## adsorbed silver cluster of 2 atoms on clean α-Al₂O₃(0001), prior to any reaction with the substrate
HSE06+D3(BJ)//r²SCAN+rVV10 results
remark: the same calculation in r2SCAN+rVV10 missed its lab check; the flat form isn't level
energy of the heaped or upright form less the flat-lying form: 0.86 eV

## Cu_3 on TiN(111) with the next N plane completely substituted by O, prior to any reaction with the substrate
r²SCAN+rVV10 results
remark: this method missed its lab check; an idealized termination
energy of the heaped or upright form less the flat-lying form: -0.12 eV

## 3-atom Pd cluster on the bare GaN(101̄0) surface, prior to any reaction with the substrate
r²SCAN+rVV10 results
remark: this method missed its lab check
energy of the heaped or upright form less the flat-lying form: 1.26 eV

## W_6 cluster adsorbed on Ta(110), prior to any reaction with the substrate
DFT-PBEsol results
remark: the same calculation in r2SCAN+rVV10 missed its lab check
energy of the heaped or upright form less the flat-lying form: 1.81 eV

## Ta_4 cluster adsorbed on Al(111), prior to any reaction with the substrate
DFT-PBEsol results
remark: the same calculation in r2SCAN+rVV10 missed its lab check; rests on an intact structure that is metastable against reacting with the surface
energy of the heaped or upright form less the flat-lying form: 0.95 eV

## a 6-atom Rh cluster on Ru(0001), with a quarter layer of O in hcp hollows (2×2), unreacted with the surface
DFT-PBEsol results
remark: the same calculation in r2SCAN+rVV10 missed its lab check; a larger cell may hold a lower, longer shape; rests on an intact structure that is metastable against reacting with the surface
energy of the heaped or upright form less the flat-lying form: 1.20 eV

## silver cluster (n = 5) on a monolayer WS₂ support, prior to any reaction with the substrate
r²SCAN+rVV10 results
remark: this method missed its lab check; the program warned about an electronic state; the flat form isn't level
energy of the heaped or upright form less the flat-lying form: 0.07 eV

## a 3-atom Ti cluster on α-cristobalite SiO2(101) with 4.9 F per nm², unreacted with the surface
DFT-PBEsol results
remark: the same calculation in r2SCAN+rVV10 missed its lab check; rests on an intact structure that is metastable against reacting with the surface; the flat form isn't level
energy of the heaped or upright form less the flat-lying form: -0.01 eV

## Mo cluster with 6 atoms on a free-standing MoS₂ single layer containing V_S at one in 16 top S sites, prior to any reaction with the substrate
DFT-PBEsol results
remark: the same calculation in r2SCAN+rVV10 missed its lab check; the flat form isn't level
energy of the heaped or upright form less the flat-lying form: -0.98 eV

## a 4-atom In cluster on Si(100)-(2×1), with one H on each dimer atom, unreacted with the surface
rev-vdW-DF2 results
remark: the same calculation in r2SCAN+rVV10 missed its lab check; rests on an intact structure that is metastable against reacting with the surface; the flat form isn't level
energy of the heaped or upright form less the flat-lying form: 0.19 eV

## 6-atom Ru cluster on the bare NiAl(110) surface, prior to any reaction with the substrate
r²SCAN+rVV10 results
remark: this method missed its lab check; a larger cell may hold a lower, longer shape; its magnetic state differs between methods
energy of the heaped or upright form less the flat-lying form: 0.59 eV

## 4-atom cobalt cluster supported on bare β-Si₃N₄(0001), prior to any reaction with the substrate
DFT-PBEsol results
remark: the same calculation in r2SCAN+rVV10 missed its lab check; an atom lies within the surface; the surface is metastable, as it has a lower form
energy of the heaped or upright form less the flat-lying form: 0.35 eV

## manganese cluster (n = 6) on a monolayer WSe₂ support, prior to any reaction with the substrate
rev-vdW-DF2 results
remark: the same calculation in r2SCAN+rVV10 missed its lab check; the flat form isn't level
energy of the heaped or upright form less the flat-lying form: -0.68 eV

## Ni_4 on θ-TaN(0001) terminated by 1 ML NH at the next N sites, prior to any reaction with the substrate
RPBE results
remark: the same calculation in r2SCAN+rVV10 missed its lab check; a lower flat form between the capping groups may have been missed; rests on an intact structure that is metastable against reacting with the surface; the flat form may be barely stable, or a saddle; an idealized termination
energy of the heaped or upright form less the flat-lying form: -1.79 eV